## Ge–N bond scission by H₃PO₄(aq) in the Ge(OH)₃-NH₂ cluster model of an oxidized Ge nitride surface, 3 extra explicit H2O, [etchant] = 1 M, associative pathway
r2SCAN-D4/SMD//B3LYP-D4 results
remark: this method missed its lab check
ΔG‡ at 25 °C (maximum rise in G from the reactants or any prior minimum): 45.7 kJ/mol
log10 k (Eyring, per bond, k in s⁻¹, 25 °C, 1 M etchant): 4.8

## the aqueous oxidation of the Si-H bond of Si(SiH3)3-H (a cluster model of silicon) by ClO⁻, 3 further explicit waters, etchant at 1 mol/L, multistep oxidation
PBE0-D3(BJ)/SMD//B3LYP-D4 results
remark: this method missed its lab check
ΔG‡ at 25 °C (maximum rise in G from the reactants or any prior minimum): 78.4 kJ/mol
log10 k (Eyring, per bond, k in s⁻¹, 25 °C, 1 M etchant): -0.9

## wet-etch reaction in which aqueous HF₂⁻ breaks the Ge-Ge bond of germanium modeled as a GeH₂F-GeH₃ cluster, extra explicit waters: 3, etchant: 1 M, mechanism: direct (no adduct), path: alternative to the lowest found
ωB97M-V/C-PCM//B3LYP-D4 results
remark: this method missed its lab check; ωB97M-V's barriers for Ge and SiGe are far above those from measured etch rates
ΔG‡ at 25 °C (maximum rise in G from the reactants or any prior minimum): 128.8 kJ/mol

## wet-etch step in which aqueous F⁻ together with NH₄⁺ breaks the Ge-Si bond of Ge(SiH₃)(OH)₂-SiH₃ (cluster model for SiGe), 3 additional explicit water molecules, 1 M preassociated etchant, associative pathway
ωB97M-V/SMD//B3LYP-D4 results
remark: this method missed its lab check; ωB97M-V's barriers for Ge and SiGe are far above those from measured etch rates
ΔG‡ at 25 °C (maximum rise in G from the reactants or any prior minimum): 135.8 kJ/mol
per-bond log10 TST rate (rate in s⁻¹) for 1 M preassociated etchant at T = 25 °C: -11.0

## oxidation of the Ge–S bond in the GeS₂ cluster model GeH₂(OH)-SGeH₃ by H₂O₂ in aqueous solution, with 3 extra water molecules treated explicitly, 1 mol L⁻¹ etchant, oxidation via a multistep mechanism
r2SCAN-D4/SMD//B3LYP-D4 results
remark: this method missed its lab check; leaves out a competing branch in which the oxidant splits; B3LYP-D4 and ωB97M-V disagree, so the saddle may be misplaced
ΔG‡ at 25 °C (maximum rise in G from the reactants or any prior minimum): 90.2 kJ/mol
log10 k (Eyring, per bond, k in s⁻¹, 25 °C, 1 M etchant): -3.0

## cleavage of the Ge-H bond in GeH(GeH₃)F-H (Ge cluster model) by aqueous HF₂⁻, 1 M etchant, +3 explicit H2O, direct reaction, no adduct formed
ωB97M-V/SMD//B3LYP-D4 results
remark: this method missed its lab check; ωB97M-V's barriers for Ge and SiGe are far above those from measured etch rates
ΔG‡ at 25 °C (maximum rise in G from the reactants or any prior minimum): 121.6 kJ/mol
log10 k (Eyring, per bond, k in s⁻¹, 25 °C, 1 M etchant): -8.5
log k2 (Eyring, per bond, k2 in M⁻¹ s⁻¹, 25 °C, infinite dilution): -8.5

## aqueous cleavage of the Si-O bond of Si((CH2)3NH2)(OH)2-OSiH3 (a cluster model of a low-k film or a silane's monolayer) by HF, 3 extra explicit H2O, [etchant] = 1 M, associative pathway
ωB97M-V/SMD//B3LYP-D4 results
remark: this method missed its lab check
ΔG‡ at 25 °C (maximum rise in G from the reactants or any prior minimum): 53.7 kJ/mol
log10 k (Eyring, per bond, k in s⁻¹, 25 °C, 1 M etchant): 3.4
log k2 (Eyring, per bond, k2 in M⁻¹ s⁻¹, 25 °C, infinite dilution): 7.9

## aqueous Ge-Si oxidation by CH3CO3H (SiGe cluster model: GeHF₂-SiH₃), with 3 extra water molecules treated explicitly, 1 mol L⁻¹ etchant, oxidation via a multistep mechanism
ωB97M-V/SMD//B3LYP-D4 results
remark: this method missed its lab check; ωB97M-V's barriers for Ge and SiGe are far above those from measured etch rates
ΔG‡ at 25 °C (maximum rise in G from the reactants or any prior minimum): 78.9 kJ/mol
log10 k (Eyring, per bond, k in s⁻¹, 25 °C, 1 M etchant): -1.0
log k2 (Eyring, per bond, k2 in M⁻¹ s⁻¹, 25 °C, infinite dilution): -1.0

## Si-N cleavage by F⁻(aq) + NH₄⁺(aq) in SiF₃-NHSiH₃ (SiN cluster model), 3 additional explicit water molecules, 1 M preassociated etchant, associative pathway
r2SCAN-D4/SMD//B3LYP-D4 results
remark: this method missed its lab check; ωB97M-V's Si-N barriers are far below those from measured etch rates
ΔG‡ at 25 °C (maximum rise in G from the reactants or any prior minimum): 38.6 kJ/mol
per-bond log10 TST rate (rate in s⁻¹) for 1 M preassociated etchant at T = 25 °C: 6.0

## HF attack on the germanium model cluster GeH₂(OH)-GeH₃ with Ge–Ge bond rupture in aqueous solution, extra explicit waters: 3, etchant: 1 M, mechanism: direct (no adduct), path: alternative to the lowest found
ωB97M-V/C-PCM//B3LYP-D4 results
remark: this method missed its lab check; ωB97M-V's barriers for Ge and SiGe are far above those from measured etch rates
ΔG‡ at 25 °C (maximum rise in G from the reactants or any prior minimum): 152.9 kJ/mol

## the aqueous cleavage of the Si-C bond of Si(OH)F2-CH2SiH3 (a cluster model of SiC or SiCO) by HF, 3 further explicit waters, etchant at 1 mol/L, an alternative to the lowest path found, associative path
ωB97M-V/C-PCM//B3LYP-D4 results
remark: this method missed its lab check
ΔG‡ at 25 °C (maximum rise in G from the reactants or any prior minimum): 152.6 kJ/mol

## Ge–Si bond oxidation by aqueous HO₂⁻ in the Ge(OSiH₃)₃-SiH₃ cluster model of native-oxide-covered SiGe, with 3 extra water molecules treated explicitly, 1 mol L⁻¹ etchant, oxidation via a multistep mechanism
PBE0-D3(BJ)/SMD//B3LYP-D4 results
remark: this method missed its lab check; another path, with a much lower barrier, may be taken instead; ωB97M-V's barriers for Ge and SiGe are far above those from measured etch rates
ΔG‡ at 25 °C (maximum rise in G from the reactants or any prior minimum): 39.1 kJ/mol
log10 k (Eyring, per bond, k in s⁻¹, 25 °C, 1 M etchant): 5.9

## Si-Sn bond breaking by H2O in the water-solvated SiH₃-SnH₃ cluster model of SiGeSn, 3 additional explicit water molecules, pure water, direct pathway without an adduct
r2SCAN-D4/SMD//B3LYP-D4 results
remark: this method missed its lab check
ΔG‡ at 25 °C (maximum rise in G from the reactants or any prior minimum): 67.0 kJ/mol
common logarithm of the transition-state theory (TST) rate per bond per second in pure water at 25 °C: 1.1

## aqueous reaction Si(NH₂)₃-OSiH₃ + H2O (Si-O bond cleavage, silicon oxynitride cluster model), in pure water, 3 extra waters treated explicitly, associative pathway other than the most favorable one found
LC-ωPBE-D3(BJ)/SMD//B3LYP-D4 results
remark: this method missed its lab check
ΔG‡ at 25 °C (maximum rise in G from the reactants or any prior minimum): 88.5 kJ/mol

## the aqueous cleavage of the Si-Ge bond of SiHF2-GeH3 (a cluster model of SiGe) by OH⁻, 3 further explicit waters, etchant at 1 mol/L, an alternative to the lowest path found, associative path
ωB97M-V/SMD//B3LYP-D4 results
remark: this method missed its lab check; rough, as a constrained structure stands in for a saddle; ωB97M-V's barriers for Ge and SiGe are far above those from measured etch rates
ΔG‡ at 25 °C (maximum rise in G from the reactants or any prior minimum): 41.3 kJ/mol

## aqueous cleavage of the Si-O bond of SiH2(SiH3)-OH (a cluster model of silicon) by HF with H3O⁺, 3 additional explicit water molecules, 1 M preassociated etchant, direct pathway without an adduct, not the lowest pathway found
PBE0-D3(BJ)/SMD//B3LYP-D4 results
remark: this method missed its lab check
ΔG‡ at 25 °C (maximum rise in G from the reactants or any prior minimum): 56.9 kJ/mol

## Ti–O bond cleavage in Ti(OH)₂F-OTi(OH)₃ (a cluster model of TiO₂) by OH⁻ in aqueous solution, with 3 extra water molecules treated explicitly, 1 mol L⁻¹ etchant, via hydrolysis
LC-ωPBE-D3(BJ)/SMD//B3LYP-D4 results
remark: this method missed its lab check; the metal has fewer neighbors than in many solids, so may react far more easily than its film; the metal may hold too few waters; ωB97M-V's barriers on metals are below measured ones; forms with a further bridge, which can be much lower, were left out
ΔG‡ at 25 °C (maximum rise in G from the reactants or any prior minimum): 41.9 kJ/mol
log10 k (Eyring, per bond, k in s⁻¹, 25 °C, 1 M etchant): 5.4

## cleavage by aqueous HF of the Si-O bond of the Si(OH)₂-O unit in cyclic Si(OH)₂O(SiH₂O)₂ (a model cluster for strained SiO₂), 3 extra explicit H2O, [etchant] = 1 M, associative pathway
ωB97M-V/SMD//B3LYP-D4 results
remark: this method missed its lab check
ΔG‡ at 25 °C (maximum rise in G from the reactants or any prior minimum): 52.4 kJ/mol
log10 k (Eyring, per bond, k in s⁻¹, 25 °C, 1 M etchant): 3.6
log k2 (Eyring, per bond, k2 in M⁻¹ s⁻¹, 25 °C, infinite dilution): 3.6

## aqueous-phase Si–N bond breaking by HF in silicon nitride modeled by the Si(NH₂)(OH)₂-N(SiH₃)₂ cluster, 3 additional explicit water molecules, 1 M etchant, associative pathway, not the lowest path found
ωB97M-V/SMD//B3LYP-D4 results
remark: this method missed its lab check; ωB97M-V's Si-N barriers are far below those from measured etch rates
ΔG‡ at 25 °C (maximum rise in G from the reactants or any prior minimum): 77.8 kJ/mol

## wet-etch step in which H₃PO₄ in water breaks the Ge-O bond of the GeO₂ cluster model Ge(OH)₃-OGeH₃, 3 extra explicit H2O, [etchant] = 1 M, associative pathway
ωB97M-V/C-PCM//B3LYP-D4 results
remark: this method missed its lab check
ΔG‡ at 25 °C (maximum rise in G from the reactants or any prior minimum): 29.5 kJ/mol
log10 k (Eyring, per bond, k in s⁻¹, 25 °C, 1 M etchant): 7.6

## aqueous cleavage of the Ti-N bond of Ti(OOH)(OH)2-NHTi(OH)3 (a cluster model of titanium nitride in peroxide) by HF with H3O⁺, via initial addition of the incoming ligand to the metal, 1 M etchant as a preformed complex, 3 added explicit waters
PBE0-D3(BJ)/SMD//B3LYP-D4 results
remark: this method missed its lab check; rough, as its top isn't a saddle; the metal has fewer neighbors than in many solids, so may react far more easily than its film; the metal may hold too few waters; ωB97M-V's barriers on metals are below measured ones; forms with a further bridge, which can be much lower, were left out
ΔG‡ at 25 °C (maximum rise in G from the reactants or any prior minimum): 23.2 kJ/mol
per-bond log10 TST rate (rate in s⁻¹) for 1 M preassociated etchant at T = 25 °C: 8.7

## the aqueous cleavage of the In-N bond of In(OH)2(H2O)-NHIn(OH)2(H2O) (a cluster model of InN) by HF with H3O⁺, 3 further explicit waters, etchant at 1 mol/L, its parts already together, a path on which the metal first binds the new group
ωB97M-V/C-PCM//B3LYP-D4 results
remark: this method missed its lab check; the metal has fewer neighbors than in many solids, so may react far more easily than its film; the metal may hold too few waters; ωB97M-V's barriers on metals are below measured ones; forms with a further bridge, which can be much lower, were left out
ΔG‡ at 25 °C (maximum rise in G from the reactants or any prior minimum): 76.1 kJ/mol
per-bond log10 TST rate (rate in s⁻¹) for 1 M preassociated etchant at T = 25 °C: -0.5

## the aqueous cleavage of the Al-N bond of [Al(OH)3-NH2]⁻ (a cluster model of AlN in an alkali) by HF with H3O⁺, 3 further explicit waters, etchant at 1 mol/L, its parts already together, a path on which the metal first binds the new group
LC-ωPBE-D3(BJ)/SMD//B3LYP-D4 results
remark: this method missed its lab check; the metal has fewer neighbors than in many solids, so may react far more easily than its film; the metal may hold too few waters; ωB97M-V's barriers on metals are below measured ones
ΔG‡ at 25 °C (maximum rise in G from the reactants or any prior minimum): 29.6 kJ/mol
per-bond log10 TST rate (rate in s⁻¹) for 1 M preassociated etchant at T = 25 °C: 7.6

## Si-N bond breaking by H2O in the water-solvated Si(CH₃)₂(NH₂)-NHSiH₃ cluster model of SiCN, 3 additional explicit water molecules, pure water, direct pathway without an adduct
r2SCAN-D4/SMD//B3LYP-D4 results
remark: this method missed its lab check; a lower path may exist; ωB97M-V's Si-N barriers are far below those from measured etch rates
ΔG‡ at 25 °C (maximum rise in G from the reactants or any prior minimum): 110.3 kJ/mol
common logarithm of the transition-state theory (TST) rate per bond per second in pure water at 25 °C: -6.5